| compound | system | functional | transition level above valence band (-2/-3) [eV] | transition level below conduction band (-2/-3) [eV] |
|---|---|---|---|---|
| Mg3Al2Si3O12 garnet | v(Al) defect | r2SCAN with HSE06 band edges | 2.62 | 4.43 |